## Ca1 Mo1 O6 Sr2 [#225]
DFT (r2SCAN) results
number of electrons in occupied 4d states per Mo atom: 3.3
Mo 4d-band center vs. VBM (occupied states): -4.22 eV
number of electrons in occupied 2p states per O atom: 5.1
O 2p-band center vs. VBM (occupied states): -1.92 eV

## Ga2 S3 [#12]
r2SCAN+rVV10 results
number of electrons in occupied 4s states per Ga atom: 0.9
Ga 4s-band center vs. VBM (occupied states): -8.31 eV
number of electrons in occupied 4p states per Ga atom: 1.7
number of electrons in occupied 3p states per S atom: 4.6
S 3p-band center vs. VBM (occupied states): -3.16 eV

## Ba2PbOsO6 [P-1]
DFT (r2SCAN) results
number of electrons in occupied 5p states per Ba atom: 5.9
occupied Ba 5p band center relative to the Fermi level: -12.21 eV
number of electrons in occupied 6s states per Pb atom: 1.8
occupied Pb 6s band center relative to the Fermi level: -6.44 eV
number of electrons in occupied 6p states per Pb atom: 0.9
occupied Pb 6p band center relative to the Fermi level: -4.55 eV

## F6 K1 Pt1 Tl1 [#163]
DFT (r2SCAN) results
number of electrons in occupied 5d states per Pt atom: 7.4
Pt 5d-band center vs. VBM (occupied states): -3.35 eV
number of electrons in occupied 2p states per F atom: 5.6
F 2p-band center vs. VBM (occupied states): -3.65 eV